Calculated properties

We ran GGA-PBE on NaAlTe2 (#140) (biaxial ε_∥ = -0.5%, (001) plane) and found that its reciprocal of the direction-averaged inverse hole effective mass is 0.764 m_e, its strain energy is 0.224 meV atom⁻¹ and its mean biaxial stress (tension positive) is -0.241 GPa.
When Rb2NiTe2 (#71) (uniaxial ε_[010] = +2%, ε_⊥ = 0) is calculated with AM05, the strain energy is 1.302 meV atom⁻¹ and the uniaxial tensile stress (negative in compression) is 0.626 GPa.
We ran HSE06@PBE on MgZn2Te3 (#156) (biaxial ε_∥ = -1.6%, (11-20) plane) and found that its calculated lowest direct bandgap is 2.117 eV.
We ran GGA-PBEsol on Ge3HfO8 (#71) and found that its a-axis length is 5.964 angstrom, its unit-cell parameter b is 6.345 angstrom, its length of lattice vector c is 6.487 angstrom, its density is 7.095 g/cc, its mean nearest-neighbor separation is 1.911 angstrom and its min. O–1NN distance is 1.881 angstrom.
We ran r2SCAN meta-GGA on CoPtAl2 (#123) (biaxial ε_∥ = +2%, (001) plane) and found that its magnetic moment per atom is 0.21 μ_B/atom.
When Pb4SnS3Te2 (#107) (+3% (001) biaxial strain, out-of-plane dimension fixed) is calculated with DFT-LDA, the mean nearest-neighbor separation is 2.903 angstrom, the min. Pb–1NN distance is 2.840 angstrom and the longest center-to-vertex distance in the Pb coordination polyhedron is 3.371 angstrom.
When HfZrSi2O8 (#119) (ε_[100] = +2.4%, uniaxial) is calculated with GGA-PBE (remark: doubtful), the average electron effective mass is 2.32 m_e.
We ran GGA-PBE on SnSi3O8 (#12) (ε_[010] = +1%, uniaxial) and found that its calculated energy gap is 3.00 eV.
When MnZnTe2 (#115) (+1.5% (001) biaxial strain, out-of-plane dimension fixed) is calculated with GGA-PBEsol, the average electron effective mass is 0.69 m_e.
We ran PET-MAD-S 1.6 (machine-learned potential) on AuInSe2 (#156) and found that its compression modulus is 44 GPa.
When LuYTa2O8 (#5) (at the lattice parameters of LaYTa2O8) is calculated with GGA-PBEsol, the compression modulus is 117 GPa.
When Cd2BiAsSe6 (#157) is calculated with r2SCAN meta-GGA, the calculated energy gap is 0.00 eV.
We ran rSCAN on a free-standing 2D crystal of MoSe2 (remark: doubtful: it includes the strain energy of another functional's geometry) and found that its formation energy per atom is -0.64 eV/atom.
We ran DFT-LDA on IrTe2 (#164) and found that its density of electronic states g(E) within roughly 0.2 eV on either side of the Fermi level is 0.584 states/eV per atom and its average band velocity magnitude at E_F is 5.955 10⁵ m/s.
We ran TPSS on V3S2 (#155) and found that its density of electronic states g(E) within roughly 0.2 eV on either side of the Fermi level is 1.168 states/eV per atom.
We ran LAK on LiNbO3 (C2/m) and found that its reciprocal of the direction-averaged inverse hole effective mass is 1.516 m_e.
When LaAu (Cmcm) (+1% biaxial strain in the (001) plane) is calculated with r2SCAN meta-GGA, the longest center-to-vertex distance in the La coordination polyhedron is 3.278 angstrom and the lattice strain perpendicular to the (001) planes is -1.180 %.
We ran SCAN on MgNiCo4O8 (#216) and found that its calculated energy gap is 0.00 eV.
When L12 TiCo3 (Pm-3m) is calculated with PW91, the density of electronic states g(E) within roughly 0.2 eV on either side of the Fermi level is 1.333 states/eV per atom, the average band velocity magnitude at E_F is 2.315 10⁵ m/s, the degree of spin polarisation around E_F is -40.02 % and the maximum local spin moment is 0.924 Bohr magnetons.
When a free-standing 2D crystal of Zr2P2ClBr (both in-plane lattice constants changed by +1%) is calculated with PET-OMat-S (machine-learned potential), the strain energy is 0.820 meV atom⁻¹ and the average in-plane stress σ_2D (+ tensile, − compressive) is 0.565 N/m.
When YGaAlN3 (#8) is calculated with PET-OMat-S (machine-learned potential), the formation energy per atom is -1.16 eV/atom.
We ran GGA-PBE on Hf2CN (#166) and found that its density of electronic states g(E) within roughly 0.2 eV on either side of the Fermi level is 0.222 states/eV per atom and its average band velocity magnitude at E_F is 9.070 10⁵ m/s.
We ran SevenNet-l3i5 (machine-learned potential) on L12 Pt3Ni and found that its mean atomic volume is 14.6 A^3/atom.
We ran PBE+SOC on a free-standing 2D crystal of InS (at the lattice parameters of InSe) and found that its calculated energy gap is 1.33 eV.
We ran B3PW91 on Cd3HgS4 (#156) and found that its calculated lowest direct bandgap is 1.745 eV.
When Sn3S5Se (P3m1) (-1% uniaxial strain along [11-20]) is calculated with PBE+D3(BJ), the mean ε_trans is 0.287 %.
We ran PBE+U on Ca5Mn4O9 (#8) and found that its maximum local spin moment is 4.610 Bohr magnetons.
We ran DFT-LDA on a free-standing 2D crystal of CoNbS4 (uniaxial Δa/a_0 = +1.5%, with a the shortest lattice vector) and found that its strain energy is 1.583 meV atom⁻¹ and its in-plane uniaxial stress (+ tensile, − compressive) is 1.248 N/m.
When a free-standing 2D crystal of Mo3S4Se2 is calculated with MS2 (remark: doubtful), the ionization potential is 5.59 eV.
We ran WC on SnGe2N4 (#11) (biaxial ε_∥ = -0.5%, (100) plane) and found that its calculated energy gap is 1.18 eV.
We ran DFT-LDA on Cu2FeSnS4 (Fmm2) (+1.5% biaxial strain in the (100) plane) and found that its longest center-to-vertex distance in the Cu coordination polyhedron is 2.263 angstrom and its lattice strain perpendicular to the (100) planes is -1.458 %.
We ran DFT-LDA on WSnS2Te2 (#187) and found that its calculated energy gap is 0.00 eV.